DFT (r2SCAN) run on alpha-Al₂O₃ (R3̄c), complex formed by a Mg-on-Al substitution and a Zr-on-Al substitution (Mg_Al–Zr_Al) finished: transition level above valence band (0/-1) = 5.84 eV, transition level above valence band (-1/-2) = 7.13 eV
hybrid DFT (HSE06) run on orthorhombic LaPS (Pnma), Br-on-S substitution (Br_S), Wyckoff 4c, x = 0.01, y = 0.25, z = 0.31 finished: transition level above valence band (+1/0) = 0.72 eV, transition level below conduction band (+1/0) = 0.02 eV
DD-RSH-CAM run on orthorhombic Cd₂HgS₃ (Cmc2₁), H interstitial (Hᵢ) finished: transition level above valence band (+1/0) = 2.04 eV, transition level below conduction band (+1/0) = 0.01 eV
hybrid DFT (HSE06) run on La2ZnTiO6 (P21/c), Mg on La's site finished: transition level above valence band (+1/-1) = 0.66 eV, transition level below conduction band (+1/-1) = 4.03 eV
hybrid DFT (HSE06) run on cubic TiSrO₃, Cr-on-Sr substitution (Cr_Sr) (remark: further charges may be stable; The perfect crystal gains by a distortion that a defect or a carrier set off in another calculation, so it is probably unstable at 0 K, and these numbers are for the undistorted form) finished: transition level above valence band (+4/+3) = 0.01 eV, transition level below conduction band (+4/+3) = 3.33 eV, transition level above valence band (+3/+1) = 1.08 eV, transition level below conduction band (+3/+1) = 2.26 eV, transition level above valence band (+1/0) = 2.90 eV, transition level below conduction band (+1/0) = 0.44 eV
hybrid DFT (HSE06) run on monoclinic Rb₂SbB₃O₈ (P2₁/c), Ba-on-Rb substitution (Ba_Rb), 4e site (0.21, 0.1, 0.42) finished: transition level above valence band (+1/-1) = 4.09 eV, transition level below conduction band (+1/-1) = 1.58 eV
hybrid DFT (HSE06) run on alpha-AlLi₅O₄, N-on-O substitution (N_O), Wyckoff 8c, x = 0.01, y = 0.51, z = 0.75 finished: transition level above valence band (+1/0) = 1.45 eV, transition level below conduction band (+1/0) = 5.18 eV, transition level above valence band (0/-1) = 3.25 eV, transition level below conduction band (0/-1) = 3.38 eV
r2SCAN with HSE06 band edges run on hexagonal delafossite ScCuO₂, antisite Sc on the Cu sublattice (Sc_Cu) (remark: further charges may be stable) finished: transition level above valence band (-1/-2) = 2.82 eV, transition level below conduction band (-1/-2) = 0.85 eV, transition level above valence band (-2/-4) = 3.03 eV, transition level below conduction band (-2/-4) = 0.64 eV
DFT (r2SCAN) run on m-HfO₂, complex formed by a C-on-O substitution and a F-on-O substitution (C_O–F_O) (remark: C_O–F_O(+5) may not be converged) finished: transition level above valence band (+5/+4) = 1.38 eV
DFT (r2SCAN) run on wurtzite GaN (P63mc), Fe on Ga's site next to interstitial Li finished: transition level above valence band (+1/0) = 1.75 eV
r2SCAN with HSE06 band edges run on monoclinic ordered BeGeAs₁.₅P₀.₅ (C2), O-on-As substitution (O_As), Wyckoff 4c, x = 0.25, y = 0.24, z = 0.22 finished: transition level above valence band (0/-1) = 0.60 eV, transition level below conduction band (0/-1) = 0.73 eV, transition level above valence band (-1/-2) = 1.14 eV, transition level below conduction band (-1/-2) = 0.19 eV
hybrid DFT (HSE06) run on tetragonal CdCu₂GeSe₄, vacancy on the Cu sublattice (V_Cu) finished: transition level above valence band (0/-1) = 0.05 eV, transition level below conduction band (0/-1) = 0.80 eV